Simulation summary

| formula | symmetry | method | ρ [g/cm^3] | mean NN distance [Å] | cell parameter a [Å] | c lattice constant [Å] | Pt-site bond length averaged over the 6 nearest neighbours [Å] |
|---|---|---|---|---|---|---|---|
| trigonal Pt2AuTe6 | P-31m | r2SCAN meta-GGA | 9.670 | 2.727 | 7.119 | 5.292 | 2.714 |